{"compound": "Mn4NiPt3", "space_group": "I4/mmm", "method": "DFT (r2SCAN)", "compression modulus [GPa]": 175}
{"compound": "Ho3Hf5Os8", "space_group": "Pm-3m", "method": "DFT (r2SCAN)", "compression modulus [GPa]": 203}